Calculations on a Zn2ZrGe2(001) slab (Cmcm) (3.8 Å slab) with PBEsol yield a specific surface energy of 1.31 J/m2. With PET-OMat-S (machine-learned potential), we obtain for a MnCr2WO8(010) slab (Cmmm) (9.6 Å slab) (remark: not the ground state) a specific surface energy of 0.56 J/m2. With HSE06, we obtain for a CaIrIn2(001) slab (Cmcm) (8.0 Å slab) (remark: doubtful: it includes the strain energy of another functional's geometry) a specific surface energy of 1.01 J/m2. Calculations on a Co3PdNi2(11-20) slab (P3m1) (5.1 Å slab) with MACE-MPA-0 (machine-learned potential) yield a specific surface energy of 2.09 J/m2. Calculations on a Hf3RuZn2(110) slab (P4/mmm) (4.6 Å slab) with N12 (remark: doubtful: it includes the strain energy of another functional's geometry) yield a specific surface energy of 2.01 J/m2. Calculations on a Ti2Mo6Al(110) slab (C2/m) (8.3 Å slab) with MACE-MPA-0 (machine-learned potential) yield a specific surface energy of 2.79 J/m2. Calculations on a Cs2NiH4(100) slab (I4/mmm) (12.2 Å slab) with r2SCAN yield a specific surface energy of 0.20 J/m2. Calculations on a Sn5Se4(010) slab (P21/c) (11.4 Å slab) with TM (remark: doubtful: it includes the strain energy of another functional's geometry) yield a specific surface energy of 0.40 J/m2. Calculations on a GaAl2P3(010) slab (Cmc21) (10.0 Å slab) with PBEsol yield a specific surface energy of 0.86 J/m2. With LDA, we obtain for the (110) surface of TaPd2Cu (P4/mmm) (10.0 Å film) (remark: doubtful: it includes the strain energy of another functional's geometry) a specific surface energy of 2.32 J/m2. Calculations on an orthorhombic perovskite yttrium indate(001) slab (10.9 Å slab) with HSE06 yield a specific surface energy of 1.37 J/m2. Calculations on a Cs2PdHgCl6(100) slab (I4/mmm) (3.7 Å slab) with HSE06 yield a specific surface energy of 0.16 J/m2.